Calculated properties

At the r2SCAN level, LiMoB4 (P6/mmm, no. 191) shows a compression modulus of 163 GPa.